We ran DD-PBE0 on HSE06 geometries on the $\mathrm{Zr_{Hf}}$–$\mathrm{Si_{Hf}}$ center in HfO$_2$ [Pca2$_1$] (charge -1, spin 1/2, about C1 symmetry, nucleus: O with 1 Si at 1.68 Å and 2 Hf at 2.17 to 2.22 Å, 1.68 Å from the atom with the most spin) (remark: the electron may be partly the host's own; the sign means little, as η is near 1) and found that its nuclear quadrupole coupling constant of ¹⁷O is 3.22 MHz.
We ran HISS on the $\mathrm{N_{Ge}}$–$\mathrm{C_{Ge}}$ center in diamond-cubic Ge [Fd-3m] (μ$_{tot}$(q = -2) = 1 μB, μ$_{tot}$(q = -3) = 0 μB) (remark: it has rearranged away from the named sites; one charge is never the lowest (negative U); such barriers missed their lab check, and real ones can be far lower) and found that its ΔE$_b$ for electron capture, q = -2 (classical, from potential energy curves along the configuration coordinate) is 0.01 eV, its non-radiative electron-capture barrier by Marcus theory, starting from charge state -2 is 0.02 eV and its Marcus barrier height for hole trapping at the defect with charge -3 is 0.89 eV.
We ran r2SCAN+rVV10 on the reaction La-O + HBr → La-Br + H-O of one molecule with one La-O bond in non-crystalline LaAlO$_3$ (at one representative 2.36 Å La–O bond, attacked La coordinated by 8 O, leaving O by 4 La at 106°, 106° and 112° to that bond) (remark: a learned potential made the glass; the molecule falls apart with no barrier; the attacked bond doesn't fully break) and found that its calculated E$_g$ (supercell, Γ, product state) is 3.90 eV.
We ran r2SCAN meta-GGA on an O atom (bonded to 2 In and 1 Zn; to 3 In and 1 Zn without the defect; 2.88 Å from the defect) at an O vacancy holding one H (charge -1; as H on metal; the missing O was bonded to 4 In; nearest metals In at 1.9 Å, In at 2.0 Å, In at 2.3 Å, In at 2.9 Å and Zn at 3.7 Å) in amorphous In-Zn-O with In:Zn = 5:1 (remark: not checked against measurements; a learned potential made the glass; it may ionize in a larger cell; metals trap two of the electrons, and in HSE06 such forms are almost never as stable as charge +1; without the cell's charged background, about 0.2 eV higher per unit of positive charge; with the core hole its sign may differ) and found that its initial-state contribution to the O 1s binding energy shift from the average over O atoms in the defect-free film is -0.22 eV and its ΔE$_B$(O 1s, initial state) with respect to the same site in the defect-free cell is -0.40 eV.
When the Sn_Si defect 5.0 Å beneath the Si/Ti-terminated (210) surface of TiSi (lattice parameters b < c < a) is calculated with BEEF-vdW on rescaled rev-vdW-DF2 geometries (remark: the same calculation in rev-vdW-DF2 missed its lab check on pure metals), the E$_{sub}$ (Sn replacing Si, solid α-Sn and solid Si references) is 2.15 eV.
When Si on Zr's site next to Sr on Zr's site in monoclinic ZrO2 [P21/c] (charge -2, atom: O with 1 Si at 1.61 Å, 1 Zr at 2.22 Å and 1 Sr at 2.43 Å, 1.6 Å from the defect) is calculated with PBEsol ΔSCF on r2SCAN geometries (remark: such values missed their lab check), the O 1s core-level shift relative to the same site in the perfect crystal is 0.07 eV and the O 1s XPS chemical shift vs. the mean of all oxygen sites in the defect-free crystal is -0.15 eV.
We ran transition-state theory with Eckart tunneling on PBE0-D3(BJ)//ωB97X-D3(BJ) on the ligand-exchange reaction Si(CH$_3$)$_3$(N(CH$_3$)$_2$) + SiCl(CH$_3$)$_3$ → SiCl(CH$_3$)$_2$(N(CH$_3$)$_2$) + Si(CH$_3$)$_4$ in the gas phase (remark: not checked against measurements) and found that its log₁₀[k$_∞$(100 °C)/(cm³ molec⁻¹ s⁻¹)] is -45.0, its log₁₀[k$_∞$(200 °C)/(cm³ molec⁻¹ s⁻¹)] is -38.8, its log₁₀[k$_∞$(300 °C)/(cm³ molec⁻¹ s⁻¹)] is -34.8 and its log₁₀[k$_∞$(400 °C)/(cm³ molec⁻¹ s⁻¹)] is -32.0.
We ran r2SCAN ΔSCF on r2SCAN+rVV10 geometries on an F atom (bonded to Si of the surface) of reacted TaF5 (split into F4Ta (on Si) and F (on Si)) on bare Pnma-NiSi(010) (shortest cell edge along b) (adsorbate coverage of 0.89 per nm²) (remark: not checked against measurements; the thin slab distorts; the surface is metastable, as it has a lower form; other products may be lower) and found that its ΔE$_B$(F 1s) + Φ(adsorbate-free surface), relative to the average over 5 F bonded to Ta in gaseous TaF$_5$ is -3.24 eV, its initial-state part of the F 1s shift (relative to F bonded to Ta in gaseous TaF5, a mean over 5 such atoms, after adding the adsorbate-free surface's work function) is -0.81 eV and its final-state (screening) part of the F 1s shift (relative to F bonded to Ta in gaseous TaF5, a mean over 5 such atoms, after adding the adsorbate-free surface's work function) is -2.43 eV.
We ran r2SCAN meta-GGA on H interstitial in amorphous Ga-Sn-Zn-O (Ga:Sn:Zn = 1:2:4) (mean across sites) (remark: a learned potential made the glass; not checked against measurements) and found that its total energy of the O–H configuration with two electrons trapped nearby minus that of the hydride, both at charge -1 is -1.02 eV.
We ran r2SCAN+rVV10//rev-vdW-DF2 on *CH$_3$CH$_2$I → *CH$_2$CH$_2$I + *H on Rh(111) predosed with fluorine to 9.9 atoms nm⁻² (1.01 nm² surface supercell) (remark: the same calculation in rev-vdW-DF2 missed its lab check on clean surfaces' barriers; the barrier may be too high, as the path starts above the reactants' lowest state; the slab's lower magnetic state isn't used) and found that its transition-state energy relative to the adsorbed reactant is 1.00 eV, its reverse barrier referenced to the products adsorbed separately is 0.37 eV and its E$_{TS}$(covered) − E$_{TS}$(clean), both relative to the gas phase is 0.47 eV.
When the polar Pca2₁ phase of ZrO$_2$ with 12.5 cat.% Ce (epitaxial constraint: polar phase (111), biaxial strain 0%, orientation of lowest energy for this phase, 1 SQS, Zr$_{28}$Ce$_4$O$_{64}$) is calculated with r2SCAN+rVV10, the mean Ce charge state from Bader partitioning, positive for electron loss is 2.41 e, the mean Zr charge state from Bader partitioning, positive for electron loss is 2.69 e and the mean O charge state from Bader partitioning, positive for electron loss is -1.33 e.
We ran r2SCAN+rVV10 on the band of the antisymmetric Si-C stretch of CH3 bonded to Si (mixed with the rock of CH3 bonded to Si; 2 modes per cell) at the reacting site after the step O-H* + SiMe3(NMe2) → O-SiMe3* + HNMe2 on hydroxylated hexagonal La2O3(0001), with 10.0 OH per nm² (1.2 nm² cell) (remark: such values missed their lab check in r2SCAN+rVV10; one of several forms of this termination; the product may have lower forms) and found that its ν̃_harm of the band's lowest-wavenumber component is 666 1/cm and its harmonic wavenumber of the highest mode in the band is 672 1/cm.
We ran r2SCAN+rVV10 on the reaction N-H* + BEt3 → N-BEt2* + C2H6 (first ligand exchange) on β-phase Si$_3$N$_4$(0001) at coverages of 6.0 NH$_2$ nm⁻² and 6.0 NH nm⁻² (1.50 nm² surface cell) and found that its E$_{HOMO}$ − E$_{vac}$ of the slab before the reaction step is -4.24 eV, its slab ε$_{LUMO}$ referenced to the vacuum level (before reaction) is -0.54 eV and its outward dipole change Δμ per cell (TS − initial surface) is -0.30 e Å.
When Ir on Si's site in alpha-quartz SiO2 [P3221] (charge -1, spin 1, about C2 symmetry, nucleus: O with 1 Si at 1.60 Å and 1 Ir at 1.95 Å, 1.95 Å from the atom with the most spin, mean of 2 alike) is calculated with r2SCAN on HSE06 geometries (remark: in a test radical the isotropic part was over 25% off the all-electron value), the isotropic part of the ¹⁷O hyperfine tensor is -9.98 MHz and the ¹⁷O dipolar hyperfine coupling T (A∥ = a$_{iso}$ + 2T) is -11.3 MHz.
We ran r2SCAN meta-GGA on Al substituting for Mo at the coincidence interface of tetragonal MoSi2(110) with Ti(0001) (one solute atom per 0.71 nm², matched at 4:9 surface cells, rotated by 0.1°, Ti strained by 2.8% and 2.5%) (remark: not checked against measurements; an idealized interface, with no sites tried inside the Ti; the conductor would break within itself first) and found that its substitutional-solute segregation energy to the MoSi$_2$ fracture surface from bulk MoSi$_2$ (negative for favorable segregation) is -3.17 eV.
We ran r2SCAN meta-GGA on $\mathrm{Cr_{Ti}}$ in rutile TiO$_2$ [P4$_2$/mnm] (μ$_{tot}$(q = +1) = 1 μB, μ$_{tot}$(q = 0) = 2 μB) (remark: depends on the cell's size) and found that its total mass-weighted distortion ΔQ (+1/0) is 2.86 amu^½ Å and its maximum displacement of any atom between the q = +1 and q = 0 geometries is 0.14 Å.
We ran HSE06 on r2SCAN geometries on an H atom (nearest O at 0.982 and 2.42 Å; its O has Ga at 1.92 Å (which has 3 O), In at 2.13 Å (6 O)) at an O vacancy with one H 3.1 Å away (charge 0; as a hydroxyl; the missing O was bonded to 1 In and 2 Ga; the metals nearest to the vacant site are Ga at 1.5 Å, Ga at 1.5 Å, Ga at 3.0 Å, In at 3.0 Å and In at 3.4 Å) in amorphous In-Ga-O with In:Ga = 1:5 (remark: a learned potential made the glass; this form is never the stable one in HSE06) and found that its l = 0 component of the spin population in the atom's PAW augmentation sphere is -0.005 electrons.
When the $\mathrm{V_{Si}}$–$\mathrm{Sc_{Si}}$ center in 4H-SiC (both defects at cubic (k) sites of the Si sublattice, net magnetic moment 1 μB when the charge is 0 and 2 μB when it is -1) is calculated with r2SCAN meta-GGA (remark: the same atoms are lower as another defect; the spin is unsure; may be a broken-symmetry spin state), the total mass-weighted distortion ΔQ (0/-1) is 0.97 amu^½ Å and the maximum displacement of any atom between the q = 0 and q = -1 geometries is 0.18 Å.
When $\mathrm{Mo_{i}}$ in c-BAs (N$_{defect}$ = 1E+20 cm-3, zero defect charge) is calculated with r2SCAN + T-matrix and Boltzmann transport (remark: this method missed its lab check), the decrease in the lattice contribution to the thermal conductivity at room temperature is 94 % and the additional thermal resistivity at room temperature is 11 m K/kW.
When the aqueous oxidation of the Si-Si bond of Si(OH)3-SiH2PH2 (a cluster model of phosphorus-doped silicon) by peracetic acid (3 further explicit waters, etchant at 1 mol/L, multistep oxidation) is calculated with ωB97M-V/C-PCM//B3LYP-D4 (remark: this method missed its lab check; the change with temperature is unreliable), the log10 of the Eyring rate constant per bond (s⁻¹) at 80 °C and 1 M etchant is -1.2.
When the $\mathrm{V_{N}}$–$\mathrm{Si_{B}}$ center in h-BN [P6$_3$/mmc] (at the measured lattice, charge +1, spin 1/2, about C2 symmetry, nucleus: Si with 2 N at 1.71 Å, part of the defect, 2.21 Å from the atom with the most spin) is calculated with DD-PBE0 on HSE06 geometries (remark: the isotropic part lacks core polarization), the isotropic hyperfine interaction with the ²⁹Si nucleus is 137 MHz and the anisotropic ²⁹Si hyperfine constant b (A∥ = a + 2b) is -22.6 MHz.
We ran RPBE//r2SCAN+rVV10 on the reaction Cl* → Cl(g) (desorption of a radical) at a surface In atom at the trench's edge on β2(2×4) reconstruction of otherwise bare InAs(001) (next to an unterminated As atom, 2.96 nm² supercell) (remark: not checked against measurements) and found that its E$_{desorption}$ is 2.35 eV.
We ran PBEsol on rescaled r2SCAN geometries on an isolated 1.12 nm thick (101) slab of Al$_2$Cu [I4/mcm] (18 atomic layers, Al termination top and bottom, bulk-truncated d$_{12}$(Al–Cu) = 0.34 Å, ordered Cl adatoms (4.3 nm⁻²) on the top face only, 300 K, I ∥ [1-1-1]) (remark: not checked against measurements) and found that its ballistic conductance per unit width is 6.43 G₀/nm, its specific ballistic conductance G$_b$/A is 0.442 ×10¹⁵ S/m², its area-normalized ballistic conductance relative to bulk is 0.450 and its fraction of bulk conductivity at the same constant scattering time is 0.279.
When the reaction Sn-O + NH3 → Sn-NH2 + H-O of one molecule with one Sn-O bond in non-crystalline ZnSnO$_3$ (reaction at one typical 2.03 Å bond, where the attacked Sn has 6 O ligands and the departing O binds 1 Zn and 2 Sn at 106° and 128° to that bond) is calculated with rev-vdW-DF2 on r2SCAN+rVV10 geometries (remark: the same calculation in r2SCAN+rVV10 missed its lab check on reaction energies; a learned potential made the glass; other bonds change too; the search is unsure in glasses with a metal; the energy may include a settling of the glass), the ΔE$_r$ with respect to the isolated gas molecule and the empty glass host (exothermic if < 0) is 2.13 eV.